At the PBEsol level, delafossite SmCuO<sub>2</sub>(11-20) surface (3.6 Å slab) shows a surface energy of 0.77 J/m2. According to PBEsol, IrCoGe<sub>2</sub>(110) surface (space group P4/mmm) (6.2 Å slab) has a surface energy of 0.97 J/m2. At the MACE-MPA-0 (machine-learned potential) level, RbBa<sub>2</sub>TaO<sub>5</sub>(100) surface (space group Immm) (8.1 Å slab) shows a surface energy of 0.51 J/m2. According to LDA, YCoGe<sub>2</sub>(100) surface (space group Cmcm) (6.1 Å slab) (remark: doubtful: it includes the strain energy of another functional's geometry) has a surface energy of 1.72 J/m2. At the LDA level, Co<sub>3</sub>Ni<sub>3</sub>Cu(0001) surface (space group P6<sub>3</sub>/m) (10.0 Å slab) (remark: doubtful: it includes the strain energy of another functional's geometry) shows a surface energy of 2.84 J/m2. According to HSE06, Mg<sub>5</sub>Ga<sub>4</sub>Al<sub>4</sub>(110) surface (space group I4/m) (7.7 Å slab) (remark: doubtful: it includes the strain energy of another functional's geometry) has a surface energy of 0.87 J/m2. At the HSE06 level, ZrIr<sub>2</sub>Zn(110) surface (space group Fm-3m) (6.6 Å slab) (remark: doubtful: it includes the strain energy of another functional's geometry) shows a surface energy of 2.28 J/m2. At the PBEsol level, the (110) surface of VW3Cr4 (space group P4/mmm) (8.4 Å film) shows a surface energy of 3.47 J/m2.